BEEF-vdW predicts that a neutral Ag vacancy in AuAgCuIn [P3m1] (36-atom cell, from the pure elements) (remark: doubtful: it includes the strain energy of another functional's geometry) has a formation energy of 0.48 eV. PBEsol predicts that neutral Pt on the Rh site (Pt_Rh) in Ca6RhPt [P-31c] (32 atoms/cell) has a D(E) averaged from about 0.4 eV below to about 0.4 eV above EF of 0.564 states/eV per atom. revPBE0 gives Cd substituting for Hg (site 4 of 4) in Hg4Zn2Se3Te3 [Pm] (1 in 8) a calculated maximum bandgap in the neighbourhood of the Fermi energy of 0.866 eV and a calculated HOMO-LUMO gap of 0.866 eV. HSE06 gives Zn substituting for Ni in Hf3NiSi3 [C2/m] (1 in 6) (remark: doubtful: the average over energy may be far from the value at the Fermi level itself, and can even change the other way) a D(E) averaged from about 0.4 eV below to about 0.4 eV above EF of 0.316 states/eV per atom. LDA gives Cl incorporated on the O sublattice (Cl_O) in rhombohedral LaCuO3 (sublattice concentration 1/24) a D(E) averaged from about 0.4 eV below to about 0.4 eV above EF of 0.278 states/eV per atom. PBEsol gives the (100) surface of VPd [P4/nmm] (4.6 Å film) a work function of 4.36 eV. PBEsol gives Se incorporated on the At sublattice (Se_At) in K2LaO6At [Fm-3m] (sublattice concentration 1/4) a total magnetic moment per cell of 0.998 μ_B and a maximum atom-resolved spin moment of 0.132 μ_B. rVV10 predicts that a neutral Pt vacancy (V_Pt) (site 2 of 3) in SnPt3Se8 [P2/m] (24-atom cell, chemical potentials of the pure elements) (remark: doubtful: the cell, or its vacuum, may be too small for this result) has a formation energy of 3.15 eV. r2SCAN predicts that Ti substituting for Ba in Ruddlesden-Popper Ba2ZrO4 [I4/mmm] (1 in 10) (remark: doubtful: the moment doesn't fit the electron count, so bands are partly filled on this k-mesh) has a total magnetic moment per cell of 1.778 μ_B and a maximum atom-resolved spin moment of 1.003 μ_B. PBEsol gives a neutral N vacancy (V_N) in Ti4SnBiN2 [P-6m2] (32 atoms/cell) a D(E) averaged from about 0.4 eV below to about 0.4 eV above EF of 0.672 states/eV per atom. r2SCAN predicts that VNiSi [Pnma] has a formation energy of -0.60 eV/atom. PBEsol gives In5P3As2 [C2] a volume of 26.5 Å3/atom. HSE06 predicts that a BaZnGe(11-20) slab [P6_3/mmc] (slab thickness = 8.8 Å) has a calculated min. direct gap of 0.537 eV. BEEF-vdW predicts that a thin (11-20)-oriented layer of MgSn2As2 (ca. 8 Å thick, in the ordered crystal's own setting) has a D(E) averaged from about 0.2 eV below to about 0.2 eV above EF of 0.158 states/eV per atom. SevenNet-l3i5 (machine-learned potential) gives TaNb8 [I4/mmm] a lowest optical phonon frequency at Γ (imaginary shown as negative) of 87.46 cm-1. PBEsol gives neutral Mo on the Pd site (Mo_Pd) in Hf3Mo2Pd [Cmmm] (24 atoms/cell) a D(E) averaged from about 0.4 eV below to about 0.4 eV above EF of 1.077 states/eV per atom.